Na2PdH2 in I4/mmm, No. 139 was studied in r²SCAN, where its calculated energy gap equals 0.00 eV.